Calculated properties

At the rev-vdW-DF2 level, HgSbAs (space group C2/m) shows a shortest distance from Hg to another atom of 2.958 Å.